Calculated properties

Crystal  Space group  Case  Functional  Result
InSbTe₃  -  2D sheet, cell parameters taken from BiSbTe₃  DFT-PBEsol  mean nearest-neighbour distance 2.960 Å; vertical height h between the lowest and highest atoms 7.048 Å; average nearest-neighbor distance at the 6-coordinate In site 3.023 Å
Ge3SSe5  P3m1  on the lattice of Sn3SSe5  rev-vdW-DF2  mean nearest-neighbour distance 2.648 Å; average nearest-neighbor distance at the 6-coordinate Ge site 2.653 Å
AlFeNiRu  No. 216  uniaxial [111] strain of +1.6%, laterally clamped  DFT-PBE  mean nearest-neighbour distance 2.550 Å; minimum distance from Al to its nearest neighbors 2.548 Å; largest Al–ligand distance in the first coordination shell 2.595 Å
ordered Mg₀.₅Hg₀.₅Se  No. 156  uniaxial [11̄00] strain of -2.25%, laterally clamped  DFT-PBEsol  mean nearest-neighbour distance 2.579 Å; minimum distance from Se to its nearest neighbors 2.557 Å; largest Se–ligand distance in the first coordination shell 2.640 Å
ordered Mo₀.₂₅W₀.₇₅  No. 225  (001) biaxial strain, ε_∥ = +2%, ε_⊥ = 0  DFT-PBEsol  mean nearest-neighbour distance 2.761 Å; minimum distance from Mo to its nearest neighbors 2.761 Å; largest Mo–ligand distance in the first coordination shell 2.761 Å
In2Al3NAs4  R3m  on the lattice of In2Ga3NAs4  DFT-PBEsol  mean nearest-neighbour distance 2.356 Å; mean radius of the first coordination shell around the aluminum site 2.349 Å
LaPt₂Si₂  No. 129  shear strain of +1.2% between the [001] and [110] directions  DFT-PBE  mean nearest-neighbour distance 2.630 Å; minimum distance from Pt to its nearest neighbors 2.467 Å; largest Pt–ligand distance in the first coordination shell 2.521 Å
Sn2SeTe3  P3m1  on the lattice of Mo2SeTe3  rev-vdW-DF2  mean nearest-neighbour distance 2.956 Å; average nearest-neighbor distance at the 6-coordinate Sn site 2.990 Å